DFT-r2SCAN predicts that a substitutional Al impurity at the Si site neighboring interstitial H (Al_{Si}–H_{i}) in Hf1 O4 Si1 in I4_1/amd, no. 141 (charge 0, C1 symmetry, local vibrational mode: the highest of 4, mainly a stretch of O-H) has a fractional contribution of the defect's hydrogen atom to the kinetic energy of the mode of 0.94, a fraction of the mode's kinetic energy on one O atom 0.98 Å from the defect H atom of 0.06 and a tilt of the defect H atom's oscillation direction away from the c-axis of 86 degrees. DFT-r2SCAN gives Li1 Nb1 O3 in R3c, no. 161 (LiNbO3-type structure, in tension along [10-11], other stresses relaxed) (remark: the structure may change to another form before the highest stress; past the first instability in r2SCAN) a strain perpendicular to both the pulling direction and [-12-10] at 10% axial extension of -1.8 %, a strain perpendicular to both the pulling direction and [-12-10] at 11.2% axial extension of -1.7 %, a strain perpendicular to both the pulling direction and [-12-10] at 12.5% axial extension of -1.5 %, a strain perpendicular to both the pulling direction and [-12-10] at 15% axial extension of -1.6 %, a strain perpendicular to both the pulling direction and [-12-10] at 17.5% axial extension of -1.7 % and a strain perpendicular to both the pulling direction and [-12-10] at 20% axial extension of -2.1 %. DFT-r2SCAN gives Cl on C's site next to interstitial N in 4H-SiC in P63mc (4H polytype, charge -1, Cs symmetry, atom: the defect's N, with 3 Si and 1 Cl as neighbours) (remark: further local modes may be missing) an on-site force constant along the stiffest axis (all other atoms fixed) of 27.5 eV/Å², a middle eigenvalue of the on-site force-constant matrix with all other atoms held fixed of 23.4 eV/Å² and a minimum principal value of the onsite force-constant tensor Φii (all other atoms clamped) of 19.1 eV/Å². DFT-r2SCAN predicts that a substitutional C impurity at the O site (CO) in polar orthorhombic HfO2 in Pca2_1, no. 29 (in its lowest form at each charge) (remark: the supercell may bias an open shell's anisotropy; not checked against measurements) has a dΔE_f/dε for (001) in-plane biaxial strain (positive in tension), q = -1, εF = 0 at the VBM of -160 meV/% and a strain derivative of the defect formation energy under uniaxial tension along [100], charge state -1, Fermi level at the VBM of -40 meV/%. RPBE//r²SCAN+rVV10 predicts that the reaction WF5* → WF4* + F* (further dissociation; following WF6 → WF5* + F*; the grafted W is bonded to three Ir of the surface) on clean iridium (111) surface (1.02 nm² cell) (remark: not checked against measurements) has an energy change of the reaction of -0.06 eV. ωB97X-D3(BJ) gives the product complex of the gas-phase silylation Rh(acac)3 + SiH4 → Rh(SiH3)(acac)2 + Hacac (singlet; Hacac: acetylacetone (enol), acac: acetylacetonate) a distance between the H and O atoms that become bonded in the reaction of 1.01 Å and a Mayer bond order of the H–O bond formed in the reaction of 0.86. RPBE gives Ta on Sc's site in L12 Al3Sc in Pm-3m (remark: not checked against measurements) a relaxation volume of -7.3 Å³, a slope of the defect formation energy versus biaxial strain in the (001) plane (tensile positive) of 59 meV/% and a ∂E_form/∂ε for [100] uniaxial loading with free lateral relaxation, tensile strain positive of 24 meV/%. PBEsol ΔSCF on r²SCAN+rVV10 geometries gives an O atom (in OH; bonded to H, and to 3 Mo of the surface) of reacted H2O (split into OH (on Mo) and H (on Mo)) on pristine molybdenum (110) substrate (coverage 0.89 per nm²) (remark: not checked against measurements; other products may be lower) a XPS chemical shift of O 1s vs. O bonded to 2 H in H2O(g) (adsorbate-free surface work function added) of -2.65 eV. DFT-HSE06 gives a Si vacancy with added H near the interface of SiO2 on Si(001) (model 3) (3.4 Å into the Si from interface 1) (remark: one site in one model; a nearby site is lower; a lower state of another sort isn't counted; includes a wider rearrangement of the stack; not checked against measurements) a binding energy of H relative to a free H atom (positive if bound), charge state 0 before and after binding of 2.66 eV, an Eb vs. free H atom (EF = EV of Si, positive if bound) of 3.10 eV and a BE relative to gas-phase atomic H (EF = (EC + EV)/2 of Si, positive = favorable binding) of 2.70 eV. r²SCAN-D4/SMD//B3LYP-D4 predicts that the aqueous cleavage of the Si-O bond of SiH(SiH3)2-OH (a cluster model of silicon) by HF with H3O⁺ (3 further explicit waters, etchant at 1 mol/L, its parts already together, associative path) (remark: this method missed its lab check; no saddle was found, so a constrained structure stands in for it) has a ΔG_TS2 relative to the free reactants (Si-O breaking, T = 25 °C) of 38.4 kJ mol⁻¹. r²SCAN-D4//PBE0-D3(BJ) predicts that the gas-phase reaction SiH3(NEt2) → SiH2 + HNEt2 (remark: not checked against measurements) has a heat of reaction at 298 K (ΔH, negative if exothermic) of 282.0 kJ mol⁻¹. RPBE on rescaled rev-vdW-DF2 geometries predicts that a single Ru-for-Co substitution 0.7 Å under the terminating Si plane of CoSi2(111) (remark: the same calculation in rev-vdW-DF2 missed its lab check on pure metals; the thin clean slab is slightly more stable with its upper planes slid; reference state: a whole plane shifted sideways, so it may depend on the slab's size) has an energy change on moving the impurity to this site from an equivalent site 3.8 Å below the surface of -0.30 eV. DFT-r2SCAN gives an O atom (bonded to 1 In, 1 Ga and 2 Zn; 3.06 Å from the defect) at interstitial H (charge -1; as H on metal; nearest metals Zn at 1.6 Å, Ga at 1.8 Å, Zn at 2.8 Å, Zn at 2.9 Å and Ga at 2.9 Å) in amorphous multicomponent oxide with In, Ga and Zn cations in a mole ratio of 1:3:2 (remark: not checked against measurements; a learned potential made the glass; usually not the lowest form at this charge; without the cell's charged background, about 0.2 eV higher per unit of positive charge; with the core hole its sign may differ) an initial-state chemical shift of the O 1s binding energy from its mean in the defect-free film of -0.27 eV and an initial-state chemical shift of the O 1s XPS binding energy from the same atom's defect-free value of -0.20 eV. RPBE on rescaled PBEsol geometries gives the (5 -1 1) surface of RuAl in Pm-3m (unreconstructed, vicinal to Al-ended (100), lowest-energy edge termination in PBEsol at midway chemical potentials, whose least coordinated atom is Al with 6 neighbours, stoichiometric) (remark: not checked against measurements) a WF of 3.70 eV. HSE06 on r²SCAN geometries predicts that a Ga atom (bonded to 5 O; 3.31 Å from the defect) at an O vacancy holding one H (charge +1; as H on metal; the missing O was bonded to 1 In, 1 Ga and 2 Zn; nearest metals Zn at 1.8 Å, In at 2.2 Å, Zn at 2.3 Å, Zn at 3.0 Å and Ga at 3.1 Å) in InGaZnO4 quenched into the amorphous state at 3 K ps⁻¹ (remark: such values missed their lab check; a learned potential made the glass) has a ⁷¹Ga C_Q of 7.9 MHz. RPBE on rescaled rev-vdW-DF2 geometries gives Ge-substituted PtSi(011) (Si-terminated, one Si → Ge, site depth 3.1 Å) (axes b < a < c) (remark: the same calculation in rev-vdW-DF2 missed its lab check on pure metals) a Ge_Si defect formation energy with chemical potentials from solid Ge and solid Si of 0.58 eV and an energy change on moving the impurity to this site from an equivalent site 5.1 Å below the surface of 0.09 eV. HSE06 on r²SCAN geometries gives an O atom (neighbours Zn at 1.98 Å (which has 4 O), In at 2.08 Å (5 O), In at 2.14 Å (6 O); 3.71 Å from the defect) at an O vacancy holding one H (charge 0; as H on metal; the missing O was bonded to 3 Ga; nearest metals Ga at 1.8 Å, Ga at 2.0 Å, Ga at 2.3 Å, In at 2.9 Å and Zn at 3.1 Å) in amorphous multicomponent oxide with In, Ga and Zn cations in a mole ratio of 1:4:1 (remark: not checked against measurements; a learned potential made the glass; the structure isn't a minimum in HSE06; this form is never the stable one in HSE06) a contact hyperfine parameter for O-17 of -59.9 MHz, a principal ¹⁷O hyperfine coupling constant of smallest magnitude of -45.5 MHz, an intermediate-magnitude principal value of the ¹⁷O hyperfine tensor of -45.7 MHz and a ¹⁷O hyperfine coupling Azz (largest-magnitude principal value) of -88.5 MHz. DFT-PBEsol gives a substitutional Sb impurity at the B site (SbB) in cubic BAs in F-43m, no. 216 (charge +1, 1 unpaired electron) (remark: from a small supercell, whose images affect the defect strongly) an on-site force constant of Sb along the softest direction of 16.9 eV/Å², an intermediate principal on-site spring constant k_mid of antimony of 16.9 eV/Å² and a largest eigenvalue of the on-site force-constant matrix of Sb of 17.0 eV/Å². r²SCAN ΔSCF on r²SCAN+rVV10 geometries predicts that a C atom (in C2F3O2; bonded to 2 O and C) of reacted CF3COOH (split into C2F3O2 (on Al) and H (on O)) on bare α-Al2O3(0001) (coverage 0.73 per nm²) (remark: its lab check passed, but had no case like this; other products may be lower; less sure, as electrons probably drifted into a level that the hole pulls down) has a binding energy Eb of the carbon 1s level with respect to the vacuum level of the surface without adsorbates (calibrated to one measured line) of 294.29 eV. PBEsol on r²SCAN geometries predicts that 1/6[11-2](111) slip in Se1 Zn1 in F-43m, no. 216 (in the glide set) (remark: not checked against measurements) has an unstable stacking energy, atoms relaxed only perpendicular to the fault plane of 750 mJ/m² and a γ-surface energy at the full slip vector, atoms relaxed only perpendicular to the slip plane of 19.4 mJ/m². harmonic transition-state theory on r²SCAN+rVV10//rev-vdW-DF2 predicts that Hf(HBr)NBr(ads) → HfNBr(ads) + HBr(ads) on mixed-terminated (Hf/N) HfN(100) (remark: the same calculation in rev-vdW-DF2 missed its lab check on barriers; the program warned about an electronic state; freeing the products takes more than this barrier; a reactant or product has no intact minimum; further bonds break past the saddle) has a log10(k1/s⁻¹), forward step, T = 200 °C of 10.2, a log10(k1/s⁻¹), forward step, T = 300 °C of 10.6 and a log10(k1/s⁻¹), forward step, T = 400 °C of 11.0. r²SCAN+rVV10 gives the etch step (*O)3SiF + HBr(g) → (*O)2SiBrF + *OH (HBr breaking the Si-O back bond) on α-cristobalite SiO2(101) with 4.9 single silanols per nm² (1.63 nm² cell) (remark: this method missed its lab check on barriers) an activation energy from the adsorbed state of 1.35 eV, an E(TS) − E(separated reactants) of 1.05 eV and a reverse barrier of 0.21 eV. rev-vdW-DF2//r²SCAN+rVV10 gives Sn(NMe2)4 adsorbed on Si(110), with one H on each top Si atom (coverage 0.80 per nm², intact) (remark: not checked against measurements) an adsorption energy E_ads (negative = exothermic) of -0.56 eV. optB88-vdW//rev-vdW-DF2 predicts that a (211)-oriented Al3 Nb1 surface in I4/mmm, no. 139 (outer planes as cut: Al/Al/Nb/Al at depths of 0.0/0.4/0.8/1.3 Å, axes: 3.8 × 3.8 × 8.6 Å) (remark: not checked against measurements) has a WF of 4.61 eV. HSE06-D3(BJ)//r²SCAN+rVV10 gives bis(ethylcyclopentadienyl)ruthenium adsorbed on a full inhibitor layer of benzoic acid (bound by PhCOOH + NH2* → C7H5O2* + NH3; 4.3 per nm²) on a-Si3N4 surface bearing 4.3 NH2 groups and 4.3 NH groups per nm² (1.16 nm² cell) (remark: not checked against measurements; one patch of a glass that a learned potential made; the slab has a lower form) an adsorption energy of the intact molecule, negative when bound of -0.75 eV. ωB97M-V//ωB97X-D3(BJ) predicts that the gas-phase reaction GeI2⁻ → GeI⁻ + I (remark: not checked against measurements) has a fragmentation energy at 0 K of 3.00 eV. r²SCAN+rVV10 on rev-vdW-DF2 geometries gives one Cs atom on free-standing monolayer 1H-TaS2 with one S vacancy in the upper face (remark: not checked against measurements; noisy, as this method makes the sheet falsely magnetic) an Ea for penetration of the sheet from above, from the landing site of 8.80 eV and an Ea for penetration of the sheet from below, from the landing site of 8.79 eV. ωB97M-V/SMD//B3LYP-D4 with no outer waters gives the aqueous conversion of [Ce(SO4)(H2O)7]⁺ (dodecahedral, doublet, ligand bound by 1 sulfuryl O) to [Ce(SO4)(H2O)7]⁺ (capped square antiprismatic, doublet, ligand bound by 2 sulfuryl O) (ligand, in any protonation state: sulfate) (remark: not checked against measurements) a ΔG° at 25 °C of 0.4 kJ mol⁻¹. RPBE predicts that O2 on Ru(0001)-(1×1)-H with H in fcc hollow sites (coverage 0.99 per nm², intact) (remark: not checked against measurements; at best metastable, as a reacted form is lower in r2SCAN+rVV10; a bond of the surface opens) has an adsorption energy E_ads (negative = exothermic) of 0.02 eV. HSE06 on r²SCAN geometries predicts that a Zn atom (neighbours O at 1.92, 1.95 and 1.96 Å; H at 1.72 Å; nearest metal Zn at 2.84 Å; 1.72 Å from the defect) at interstitial H (charge 0; as H on metal; nearest metals Zn at 1.7 Å, Zn at 1.7 Å, Zn at 2.5 Å, Zn at 2.9 Å and Zn at 3.0 Å) in indium zinc oxide (amorphous, 1 In per 5 Zn) (remark: a learned potential made the glass; the structure isn't a minimum in HSE06; the isotropic part lacks core polarization; this form is never the stable one in HSE06) has an a_iso(⁶⁷Zn) of -36.0 MHz, a principal value of A(⁶⁷Zn) with the smallest magnitude of -23.4 MHz, an intermediate-magnitude principal value of the ⁶⁷Zn hyperfine tensor of -36.6 MHz and a principal ⁶⁷Zn HFCC (largest in magnitude) of -48.1 MHz. HSE06 on r²SCAN geometries predicts that an O atom (bonded to 4 Ga; 3.83 Å from the defect) at an O vacancy (charge 0; the missing O was bonded to 2 In and 2 Ga; nearest metals In at 2.0 Å, In at 2.0 Å, Ga at 2.1 Å, Ga at 2.5 Å and Ga at 3.1 Å) in amorphous In-Ga oxide (In:Ga = 1:5) (remark: such values missed their lab check; a learned potential made the glass) has a ¹⁷O QCC (C_Q) of 2.74 MHz. harmonic transition-state theory on RPBE//rev-vdW-DF2 predicts that the surface reaction SiH3CH3_ads → SiH2CH3_ads + H_ads on NiSi(111), Ni/Si termination has a log10 of the reverse rate constant in s⁻¹ at 300 °C, per site at unit coverages of -0.1 and a log10 of the probability of reaction per surface impingement from the gas at 300 °C of -7.4.